{"compound": "Mo(110) with half a monolayer of O adsorbed at three-fold hollows in a (2×1) pattern", "system": "surface Mo atom (bonded to 2 O and 10 Mo, and to C of the adsorbate; 1.1 Å below the adsorbate-free surface's top heavy atom) beside reacted AlMe3 (split into C2H6Al (on O) and CH3 (on Mo)), θ = 0.89 nm⁻²", "method": "RPBE ΔSCF on r2SCAN+rVV10 geometries", "remark": "its lab check passed, but had no case like this; other products may be lower", "binding energy of the Mo 3d5/2 photoemission line (zero at the Fermi level, calibrated using one measured line) [eV]": 228.32, "molybdenum 3d5/2 core-electron binding energy shift (ΔCEBE) from the same level in the substrate [eV]": 0.42}